Crystal	System	Theory	Pt 5d contribution to the orbital occupied by the extra electron at the optimized anion geometry [%]	Pt 6s contribution to the orbital occupied by the extra electron at the optimized anion geometry [%]	O 2p contribution to the orbital occupied by the extra electron at the optimized anion geometry [%]	Excess-electron orbital RMS radius (optimised anion) [Å]
gaseous PtF(acac)	name: (acetylacetonato)fluoroplatinum	ωB97M-V//ωB97X-D3(BJ)	48	27	14	1.7